crystal  symmetry  functional  density of states within about 0.2 eV of the Fermi energy [states/eV per atom]
Pd7Sb  Fm-3m  rev-vdW-DF2  1.239